Calculated properties

ScFeO3 [Amm2, No. 38] by PBEsol+DMFT (remark: not the ground state) => largest long-lived d-shell local moment in the paramagnetic state 4.672 μ_B, maximum equal-time d-shell moment 4.702 μ_B